* CuRbCs$_{4}$O$_{2}$Te (space group P4/mmm): PBEsol lowest ω$_{opt}$(Γ) (< 0 if imaginary) 27.18 cm^-1
* BiIn$_{4}$Sb$_{3}$ (space group P$\bar{4}$3m): r²SCAN lowest ω$_{opt}$(Γ) (< 0 if imaginary) 33.71 cm^-1
* Ge5Si2C (space group P3m1), -0.75% uniaxial strain along [11-20]: r²SCAN lowest ω$_{opt}$(Γ) (< 0 if imaginary) 63.08 cm^-1
* SrZnP (space group C2/m), on the lattice of CaZnP: HSE06 lowest ω$_{opt}$(Γ) (< 0 if imaginary) 112.5 cm^-1
* Zr$_{6}$MoTi$_{2}$N$_{3}$ (space group C2/m), -2% uniaxial strain parallel to [010]: PET-MAD-S 1.6 (machine-learned potential) lowest ω$_{opt}$(Γ) (< 0 if imaginary) 83.56 cm^-1
* ruthenium (Ru), +1.5% uniaxial strain parallel to [0001]: N12 lowest ω$_{opt}$(Γ) (< 0 if imaginary) 187.6 cm^-1
* niobium nitride (NbN) (space group Pm$\bar{3}$m), cell parameters taken from NbO: LDA lowest ω$_{opt}$(Γ) (< 0 if imaginary) 174.2 cm^-1
* breithauptite (nickel antimonide): r²SCAN lowest ω$_{opt}$(Γ) (< 0 if imaginary) 132.4 cm^-1
* AlTlPAs (space group Cc): PET-OMat-S (machine-learned potential) lowest ω$_{opt}$(Γ) (< 0 if imaginary) 45.43 cm^-1
* PdSr$_{2}$O$_{4}$ (space group Cmmm): vdW-DF3-opt1 lowest ω$_{opt}$(Γ) (< 0 if imaginary) 92.19 cm^-1
* LiYS2 (space group P-3m1): LDA lowest ω$_{opt}$(Γ) (< 0 if imaginary) 139.7 cm^-1
* ScK$_{3}$Cl$_{6}$ (space group R$\bar{3}$): LDA lowest ω$_{opt}$(Γ) (< 0 if imaginary) 61.00 cm^-1
* ordered MgSe$_{0.4}$Te$_{0.6}$ (space group R3m): PBEsol lowest ω$_{opt}$(Γ) (< 0 if imaginary) 25.47 cm^-1
* Ir$_{6}$NbTi (space group P4/mmm): PET-MAD-S 1.6 (machine-learned potential) lowest ω$_{opt}$(Γ) (< 0 if imaginary) 102.3 cm^-1
* ordered Mg$_{0.25}$Cd$_{0.75}$S$_{0.25}$Te$_{0.75}$ (space group R3m): r²SCAN lowest ω$_{opt}$(Γ) (< 0 if imaginary) 23.71 cm^-1
* In3Ga3Sb5As (space group P3m1): PBEsol lowest ω$_{opt}$(Γ) (< 0 if imaginary) 24.43 cm^-1, average lattice thermal conductivity at room temperature 9.295 W/m·K, lattice thermal conductivity perpendicular to the c axis at room temperature 10.36 W/m·K, mean phonon thermal conductivity κ$_{ph}$ at room temperature, excluding phonon-isotope scattering 9.371 W/m·K
* ordered RbMg$_{0.5}$Cd$_{0.5}$As (space group P$\bar{4}$m2): LDA lowest ω$_{opt}$(Γ) (< 0 if imaginary) 66.16 cm^-1
* TaNb$_{2}$ (space group C2/m), uniaxially strained by +1.5% along [100], zero transverse strain: HSE06 lowest ω$_{opt}$(Γ) (< 0 if imaginary) 134.1 cm^-1
* Hg$_{3}$Cd$_{3}$Se$_{2}$Te$_{4}$ (space group Cm), +2.4% uniaxial strain parallel to [010]: Stillinger-Weber (force field) lowest ω$_{opt}$(Γ) (< 0 if imaginary) 40.95 cm^-1
* dihafnium sulfide (Hf$_{2}$S) (space group P6$_{3}$/mmc), uniaxially strained by +2.4% along [11$\bar{2}$0], zero transverse strain: PBEsol lowest ω$_{opt}$(Γ) (< 0 if imaginary) 73.91 cm^-1
* Ge$_{2}$SnS$_{2}$Se$_{4}$ (space group P3m1): r2SCAN+D3(BJ) lowest ω$_{opt}$(Γ) (< 0 if imaginary) 19.69 cm^-1
* CaAl2O4 (space group P21/m), +1.6% biaxial strain in the (001) plane: HSE06 lowest ω$_{opt}$(Γ) (< 0 if imaginary) 141.4 cm^-1
* InNiSc$_{2}$ (space group P4/mmm): LDA lowest ω$_{opt}$(Γ) (< 0 if imaginary) 102.0 cm^-1
* ZrTi$_{4}$N$_{4}$ (space group I4/m), biaxially strained by -4.5% in the (001) plane: PBEsol lowest ω$_{opt}$(Γ) (< 0 if imaginary) 211.0 cm^-1
* Al$_{5}$P$_{3}$BiSb (space group R3m), [1$\bar{1}$00], [0001] shear strain component = +1.8%: r²SCAN lowest ω$_{opt}$(Γ) (< 0 if imaginary) 35.66 cm^-1
* SnCaS$_{3}$ (space group Pnma): PBEsol lowest ω$_{opt}$(Γ) (< 0 if imaginary) -54.89 cm^-1
* InPt$_{5}$P (space group P4/mmm): HSEsol lowest ω$_{opt}$(Γ) (< 0 if imaginary) 61.17 cm^-1
* Nb$_{5}$V (space group Cmmm), P = 7.5 GPa: PBEsol lowest ω$_{opt}$(Γ) (< 0 if imaginary) 120.6 cm^-1
* Au6Ag (space group P4/mmm): EAM (force field) lowest ω$_{opt}$(Γ) (< 0 if imaginary) 51.33 cm^-1
* PtTiNb2S8 (space group P3m1), +2.4% biaxial strain in the (0001) plane: r2SCAN+D3(BJ) lowest ω$_{opt}$(Γ) (< 0 if imaginary) 22.34 cm^-1
* ordered Sn$_{0.25}$Si$_{0.75}$ (space group P$\bar{3}$m1), P = 6 GPa: PBEsol lowest ω$_{opt}$(Γ) (< 0 if imaginary) 42.76 cm^-1, average lattice thermal conductivity at room temperature 24.89 W/m·K, lattice thermal conductivity perpendicular to the c axis at room temperature 29.84 W/m·K, phonon thermal conductivity along the c-axis at room temperature 14.97 W/m·K, mean phonon thermal conductivity κ$_{ph}$ at room temperature, excluding phonon-isotope scattering 26.31 W/m·K
* Ga$_{2}$BP$_{3}$ (space group Imm2): PET-MAD-S 1.6 (machine-learned potential) lowest ω$_{opt}$(Γ) (< 0 if imaginary) 114.6 cm^-1, average lattice thermal conductivity at room temperature 46.10 W/m·K, mean phonon thermal conductivity κ$_{ph}$ at room temperature, excluding phonon-isotope scattering 49.01 W/m·K